DFT results

1. Ta5Ge3 [I4/mcm]: r²SCAN calculated energy band gap 0.00 eV [expt.: band gap = 0 eV (α, metallic, no gap)]
2. trigonal V₂Nb [P-3m1]: GGA-PBE calculated energy band gap 0.00 eV
3. orthorhombic CoNiSn₂ [Pmm2]: rVV10 calculated energy band gap 0.00 eV
4. rocksalt MgSe [Fm-3m]: GW (G₀W₀@PBE) calculated energy band gap 2.88 eV [expt.: MgSe (zinc blende, F-43m): band gap = 4.05 eV (300 K)]
5. rhombohedral Cd₂Zn₂S₃Se [R3m]: r2SCANh calculated energy band gap 1.52 eV
6. tetragonal BaO₂ [I4/mmm]: GW (G₀W₀@PBE) calculated energy band gap 3.90 eV
7. orthorhombic Pb₃TiZr₂O₉ [Cmmm]: PW91 calculated energy band gap 2.55 eV
8. Cd4Mg3ZnTe8 [I-4m2], at 1.5 GPa: HSE06@PBE calculated energy band gap 2.15 eV
9. orthorhombic CSi₇ [Amm2]: r²SCAN calculated energy band gap 0.00 eV
10. rhombohedral TaNbCo₄ [R-3m], ε_biax = +1.5% in the (0001) plane: AM05 calculated energy band gap 0.00 eV
11. cubic KZnF₃ [Pm-3m], lattice fixed to that of KCdF₃: MS2 calculated energy band gap 3.29 eV
12. CuPdNiSn [F-43m]: PW91 calculated energy band gap 0.00 eV
13. rhombohedral Cs₄GaNbBr₁₂ [R-3m]: HSE06@PBE calculated energy band gap 1.82 eV
14. orthorhombic GeHf₂O₆ [C222]: PW91 calculated energy band gap 4.32 eV
15. SnHg4SeTe4 [R3m]: revTPSS calculated energy band gap 0.00 eV
16. rhombohedral LaLuAl₂O₆ [R32]: GGA-PBE calculated energy band gap 4.82 eV